According to r2SCAN+D3, a-Sb₁₉Ge₁₂Se₆₉ (remark: a learned potential made the glass) has a formation energy of -0.154 eV/atom.

According to r2SCAN+D3, a-As₂₄Ga₁₂Ge₁₁.₅Se₅₂.₅ (remark: a learned potential made the glass) has a formation energy of -0.211 eV/atom.